Calculated properties

Crystal; Space group; System; Functional; Remark; Electron effective mass [m_e]; measured
R-Nb2O5; -; (010) biaxial strain, ε∥ = +2%, ε⊥ = 0; LAK; -; 0.77; unstrained Nb2O5 (phase not stated): electron mass = 3 m_e (density-of-states)
RuFeP4; P2/m; -; r²SCAN; -; 1.15; -
RbKC2O2; Cmcm; -; PBEsol+D3(BJ); -; 0.64; -
GaIn3P4O16; No. 5; -; LDA+U; -; 0.31; -
GaAlYN3; No. 44; -; PBEsol; -; 0.20; -
C6Cl2N4S2; No. 14; -; r2SCAN+D3(BJ)-ATM; -; 1.93; -
wurtzite AlN; -; under +2.25% shear between [11-20] and [1-100]; HSE06; -; 0.30; -
CS2; No. 205; -; r2SCAN+rVV10; -; 2.04; -
karrooite (Ti2MgO5); No. 63; biaxial ε∥ = -0.8%, (010) plane; r²SCAN; doubtful; 1.99; -
Pt2ZrSe6; No. 12; (001) biaxial strain, ε∥ = +2.4%, ε⊥ = 0; rev-vdW-DF2; doubtful: the gap is so narrow that the bands may be inverted; 0.54; -
C18H12N2S2; C2; -; SCC-DFTB+LJ (tight binding); doubtful; 7.35; -
SrO; No. 221; under 20 GPa; LDA; -; 0.43; SrO (Fm-3m) at ambient pressure: electron mass = 0.77 m_e (polaron, Hall mobility)
Hg3PI3; Pm; -; TASK; -; 0.16; -
Mg3Hg2Te5; No. 160; -; PBEsol; -; 0.05; -
h-WO3; No. 191; -; MS-PBEl; -; 0.26; WO3 (P21/c): electron mass = 0.9 m_e (298 K, approximate value)
LiCN; No. 62; -; PBEsol; -; 1.35; -
CaSrF4; No. 123; -; r²SCAN; -; 0.57; -
BeSb2; No. 14; under 5 GPa; MS2; -; 0.38; -
MoW2Se6; No. 187; under 0.5 GPa; GFN1-xTB (tight binding); doubtful; 0.87; -
MnTlF3; No. 221; under uniaxial strain of +1% in the [001] direction; LDA+U; doubtful; 0.45; -
BiLiBa; No. 194; under +1.8% shear between [0001] and [1-100]; PBEsol; doubtful; 0.30; -
Sn3HfO8; No. 12; -; revTPSS; -; 0.27; -
Zn4STe3; P-43m; -; LDA; doubtful; 0.24; -
IrAsTe; Pca21; -2.25% uniaxial strain along [010], other dimensions held; r²SCAN; -; 0.73; -
PbGa2BaO6; No. 148; -; PBEsol; -; 0.37; -
LiZn2ScO4; I-42m; -; PBEsol; -; 0.40; -
BeTe; No. 164; -; rev-vdW-DF2; doubtful; 0.36; -
P4SeO7; No. 2; under 2 GPa; r2SCAN+D3(BJ); doubtful; 0.92; -
C6Al2Cl10N2S4; No. 2; under 6 GPa; HISS; -; 1.60; -
Cu2SiSe3; Cc; -2.4% biaxial strain in the (010) plane; HSE06; -; 0.16; -
Cu2SrO2; No. 141; -; HSE06; -; 0.36; -
C6H22Br4N2Sn; No. 2; -; r²SCAN; -; 0.97; -